Simulation summary

α-magnesium silver antimonide, C_{Sb} center
functional: HSE06
charge-state transition level (0/-) referenced to the VBM: 0.00 eV
charge-state transition level (0/-) under the CBM: 0.30 eV